| Compound | Symmetry | Functional | Theoretical energy gap [eV] |
|---|---|---|---|
| monoclinic Au1 Ba1 Se2 Te1 Y1 | C2/m | r2SCAN+rVV10 | 0.92 |
| orthorhombic Nb1 O6 Sr1 V1 | Pna2₁ | r²SCAN | 2.65 |